Computed values

r2SCAN+D4 gives In4BiSb3 (I4mm) a density of states within about 0.2 eV of the Fermi level of 0.314 states/eV per atom.